First-principles data

MnRh2Al3 in P4/mmm
functional: PBEsol
density of states within about 0.2 eV of the Fermi level: 0.475 states/eV per atom
spin polarisation near the Fermi level: -62.59 %
shear modulus (Hill average): 103.5 GPa
Young's modulus (Hill average): 261.9 GPa
elastic constant C11: 319.0 GPa
elastic constant C12: 138.3 GPa

Y2RhSn in P21/m, (100) surface, 11.6 Å film
functional: HSE06
density of states within about 0.2 eV of the Fermi level: 0.535 states/eV per atom

HfTaVC2 in R3m
functional: HSE06
density of states within about 0.2 eV of the Fermi level: 0.359 states/eV per atom

Ti3InS6 (11-20) in R-3, slab thickness = 8.7 Å
functional: rev-vdW-DF2
remark: doubtful
density of states within about 0.2 eV of the Fermi level: 0.469 states/eV per atom